Y2SSe2 [C2/m] / GGA-PBEsol / total (electronic + ionic) dielectric constant: 17.8
Zn2CdS2Se [P3m1, #156] / r²SCAN / cell volume per atom: 22.5 Å³ per atom
WHfZrO6 [P312] / GGA-PBEsol / formation energy from the elements: -2.71 eV/atom
Al4FeMn3 [P4/mmm, #123], +1.5% biaxial strain parallel to (110) / HSE03 (remark: doubtful: it relaxed to a cell whose proportions differ from the given one's by over 8%) / theoretical energy gap: 0.00 eV
ZnNiLaGe2 [I-4m2, #119] / GGA-PBEsol / DOS near E_F (about ±0.2 eV): 0.289 states/eV per atom / G_VRH: 48.57 GPa / Hill-averaged Young's modulus: 126.4 GPa / stiffness matrix element C11: 186.0 GPa / stiffness matrix element C12: 56.55 GPa / stiffness matrix element C13: 74.98 GPa
Ga3AlP2Sb2 [P3m1] / r²SCAN / cell volume per atom: 24.4 Å³ per atom
BeCaBaSb2 [Cmc2_1, #36], biaxially strained by +1.6% in the (100) plane, cell otherwise fixed / MGGAC / theoretical energy gap: 0.84 eV
Zr2HfC2 [R-3m, #166] / PET-MAD-S 1.6 (machine-learned potential) / stiffness matrix element C44: 60.45 GPa / ν (Hill average): 0.206 / polycrystalline longitudinal sound velocity: 5.400 km/s / transverse wave speed c_T in a polycrystalline solid: 3.285 km/s / elastic Debye temperature θ_D: 432.7 K
PbSr4S5 [I4/mmm, #139] / GGA-PBEsol / bulk elastic modulus: 55 GPa
ordered Ga1.5Al0.5PN [Pmm2, #25] / mBEEF (remark: doubtful: so small a gap may close between the k-points) / theoretical energy gap: 0.04 eV
Os4YLa [F-43m, #216] / HSE / DOS near E_F (about ±0.2 eV): 0.766 states/eV per atom
Al2Zn3Te6 [R3, #146] / MACE-MPA-0 (machine-learned potential) / bulk elastic modulus: 34 GPa
Mg3GeC2N6 [C2/m, #12] / PET-OMAD-S (machine-learned potential) (remark: doubtful: the cell and its end members may not have kept one structure) / ΔH_mix relative to MgCN2 (R-3m) and MgGeN2 (R-3m): 206.6 meV/atom
PdYAs [P6_3mc, #186] / r²SCAN / theoretical energy gap: 0.00 eV
Sc3YO8 [Cm, #8], -0.8% biaxial strain parallel to (010) / r2SCAN+D3(BJ)-ATM / mean clamped-ion dielectric constant: 4.333 / zero-frequency electronic refractive index (directional average): 2.082
TiTa3C4 [Pmmm, #47] / HSE / formation energy from the elements: -0.85 eV/atom
ordered Al2CS0.5Se0.5 [I-4, #82] / PET-OMat-S (machine-learned potential) / bulk elastic modulus: 106 GPa
LiAgZnSiSe4 [I-4] / r²SCAN / hole effective mass (harmonic mean over directions): 0.877 mₑ
Cu2ScLaO2Te2 [P4mm, #99] / r²SCAN / formation energy from the elements: -1.92 eV/atom
LiFeF6 [R-3], +3.6% shear strain between [0001] and [11-20] / r²SCAN / magnetic moment per atom: 0.38 μB per atom
AuPd2Sc3 [P4/mmm, #123] / HSE / bulk elastic modulus: 116 GPa
Bi3Zn2Ca2Ba2As [Cm, #8] / GGA-PBEsol / cell volume per atom: 30.6 Å³ per atom
Ta2Mo3VC3 [P3m1] / GGA-PBEsol / bulk elastic modulus: 270 GPa
CdAlInS4 [I-4] / GGA-PBEsol / formation energy from the elements: -0.71 eV/atom